First-principles data

Q: What does MS-PBEl give for a sheet of NbMoSe3Te in Pmn2_1 (1 layer) (remark: doubtful: it includes the strain energy of another functional's geometry)?
A: The formation energy is -0.6 eV/atom.

Q: What does PBEsol give for PrAlO3 in Pm-3m?
A: The density of states within about 0.4 eV of the Fermi level is 1.116 states/eV per atom, the spin polarisation near the Fermi level is 100 % and the largest spin moment on one atom is 1.899 μB.